At the DFT-r2SCAN level, TiNb15 [Pm-3m, No. 221] (+2.4% (110) biaxial strain, out-of-plane dimension fixed) shows an avg. NN distance rNN of 2.872 angstrom, a shortest Ti nearest-neighbour distance of 2.905 angstrom and a d_max from Ti to its first coordination shell of 2.936 angstrom.